Computed values

| Compound | Case | Theory | Remark | Result |
|---|---|---|---|---|
| gaseous Hf(SiH3)I3 | - | ωB97X-D3(BJ) | - | electric dipole moment 1.05 D |
| amorphous In-Ga-Zn oxide (In:Ga:Zn = 4:1:1) | In atom (bonded to 6 O; 3.26 Å from the defect) at interstitial H (charge -1; as a hydroxyl; nearest metals Zn at 2.2 Å, In at 2.4 Å, In at 2.6 Å, Ga at 2.7 Å and Zn at 3.2 Å) | LAK on r2SCAN geometries | such values missed their lab check, which had only other elements; a learned potential made the glass; the structure isn't a minimum in HSE06; metals trap two of the electrons, and in HSE06 such forms are almost never as stable as charge +1; includes a lasting rearrangement of the glass | QCC C_Q for In-115 97 MHz |
| hcp Zn asymmetric GB, 70°, (-1 -4 5 14)/(3 -2 -1 0) | - | LAK + Landauer transport | the same calculation in r2SCAN missed its lab check; a lower structure may exist; may depend on the cell's size | specific resistance 0.840 fΩ m²; mean electron reflection probability for incidence from the (-1 -4 5 14) grain 43.6 %; mean electron reflection probability for incidence from the (3 -2 -1 0) grain 34.3 %; Landauer conductance per unit area 0.4639 ×10¹⁵ S/m² |
| a-InGaZnO4 (cooling rate 3 K/ps) | Zn atom (bonded to 4 O; 3.21 Å from the defect) at an O vacancy (charge 0; the missing O was bonded to 1 Ga and 2 Zn; nearest metals Zn at 1.5 Å, Ga at 1.7 Å, Zn at 1.9 Å, Zn at 3.2 Å and Zn at 3.5 Å) | r²SCAN | such values missed their lab check; a learned potential made the glass | C_Q (e²qQ/h) of ⁶⁷Zn -29.2 MHz; electric-field-gradient (EFG) asymmetry η 0.65 |
| bare (110) face of NiAl | O atom (bonded to 2 Al and Ni of the surface) of reacted CO2 (split into O (on Al and Ni) and CO (on Ni)), adsorption density 1.08 nm⁻² | RPBE ΔSCF on r2SCAN+rVV10 geometries | not checked against measurements; other products may be lower | O 1s XPS chemical shift referenced to O bonded to C in the free CO2 molecule after addition of the adsorbate-free surface's work function -6.86 eV |
| amorphous SiO2 with 4.1 OH per nm² | reaction O-H* + WCl5 → O-WCl4* + HCl at a full inhibitor layer of acetic acid (bound by AcOH + OH* → C2H3O2* + H2O; 3.4 per nm²), less one molecule per cell,, 1.45 nm² cell, gas at 10 Pa | transition-state theory on rev-vdW-DF2//r2SCAN+rVV10 | not checked against measurements; an unconfirmed saddle; one patch of a glass that a learned potential made; the slab has a lower form; with estimated vibrations | log10 of the net rate per site in s⁻¹ at 250 °C, for this reaction in the absence of competing ones -2.6; log10 of the net rate per site in s⁻¹ at 400 °C, for this reaction in the absence of competing ones -2.2; log10 of the net rate per site in s⁻¹ at 550 °C, for this reaction in the absence of competing ones -1.9 |
| *Ti(C6H6)(NH3) → *Ti(C6H6)(NH2) + *H on the N/Ti-terminated TiN(100) facet | - | rev-vdW-DF2 | this method missed its lab check | activation energy from the adsorbed reactant 0.38 eV |
| amorphous In-Zn oxide (In:Zn = 2:1) | H atom (of a hydroxyl; nearest O at 0.982 and 1.80 Å; its O has Zn at 2.02 Å (which has 4 O), Zn at 2.13 Å (5 O), In at 2.24 Å (6 O)) at interstitial H (charge +1; as a hydroxyl; nearest metals Zn at 2.3 Å, In at 2.6 Å, In at 2.6 Å, Zn at 2.6 Å and In at 2.9 Å) | LAK on r2SCAN geometries | such values missed their lab check, which had only other elements; a learned potential made the glass | electric quadrupole coupling constant C_Q of the ²H nucleus 0.240 MHz; electric-field-gradient (EFG) asymmetry η 0.05 |
| tetragonal P42/nmc ZrO2 with Mg substituting 3.12% of the cation sites and charge-compensating vacancies on 1.56% of the O sites | film constrained in plane to the (111) net of the polar phase, biaxially strained by -1%, own lowest-energy orientation, alloy modeled by one Zr31MgO63 SQS | LDA | not checked against measurements | short lattice constant of the pseudocubic cell 5.020 Å; middle pseudocubic lattice parameter 5.022 Å; long-axis lattice parameter of the pseudocubic cell 5.102 Å |
| pristine α-Al2O3(0001) | F atom (bonded to C, and to Al of the surface) of intact adsorbed CF3COOH, adsorption density 0.73 nm⁻² | HSE06 ΔSCF on r2SCAN+rVV10 geometries | its lab check passed, but had no case like this; at best metastable, as a reacted form is lower; a bond of the surface opens | F 1s XPS peak position on a binding-energy scale zeroed at the adsorbate-free surface's vacuum level and calibrated with one measured line 693.27 eV |
| otherwise H-covered Si(001)-2×1, with one Ga atom in the nearest like top site that isn't bonded to the site | reaction SiH2Cl2(g) → SiH2Cl* + Cl* (dissociative adsorption) at the two atoms of one dimer (bare Si and bare Si), no H on Ga, 2.36 nm² cell | HSE06-D3(BJ)//r2SCAN+rVV10 | r2SCAN+rVV10 missed its lab check on barriers | activation barrier from the adsorbed state 0.11 eV; transition-state energy relative to the separated reactants -0.56 eV; reverse barrier height Eb,rev 2.06 eV; overall energy barrier (largest rise from any state to a later one) 0.11 eV |
| Sc-substituted m-phase Hf0.5Zr0.5O2 (P21/c) with a Sc cation fraction of 6.25% and a compensating O-vacancy fraction of 1.56% | film constrained in plane to the (111) net of the polar phase, biaxially strained by +3%, own lowest-energy orientation, alloy modeled by one Hf15Zr15Sc2O63 SQS | PBEsol | not checked against measurements | short lattice constant of the pseudocubic cell 4.972 Å; middle pseudocubic lattice parameter 5.140 Å; long-axis lattice parameter of the pseudocubic cell 5.328 Å |
| beta-N4Si3 | Si vacancy paired with the O interstitial, charge -3, spin 1/2, about Cs symmetry, nucleus: Si with 4 N at 1.72 to 1.74 Å, 4.1 Å from the atom with the most spin, mean of 2 alike | DD-PBE0 on HSE06 geometries | the isotropic part lacks core polarization | ²⁹Si isotropic hyperfine coupling constant -1.06 MHz; silicon-29 dipolar hyperfine coupling constant (A∥ − A_iso)/2 -0.39 MHz |
| pair of neutral I and Tl atoms in vacuum | lowest electronic state found, head-on collision, vs. center-of-mass energy | scalar-relativistic LDA | not checked against measurements; lacks spin-orbit coupling, which matters here | r_min(E = 1 eV) 2.054 Å; r_min(E = 3 eV) 1.977 Å; r_min(E = 10 eV) 1.808 Å; r_min(E = 30 eV) 1.580 Å; r_min(E = 100 eV) 1.296 Å |
| the aqueous half-reaction [MoCl2(OH)3(H2O)]⁻ + H⁺ + e⁻ ⇌ [MoCl2(OH)2(H2O)2]⁻ | - | PBE0-D3(BJ)/SMD//B3LYP-D4 with no outer waters | the same calculation in ωB97M-V/SMD missed its lab check; the method's mean absolute error on like measurements is 0.38 V | standard reduction potential vs. SHE -0.41 V |
| Br in place of one W atom 2.2 Å below the W(110) surface | - | RPBE on rescaled rev-vdW-DF2 geometries | the same calculation in rev-vdW-DF2 missed its lab check on pure metals | E_sub (Br from HBr(g) − ½H2(g), W to W(s)) 5.48 eV; energy of segregation from the corresponding site 4.4 Å deep to this site (negative if favorable) -0.02 eV |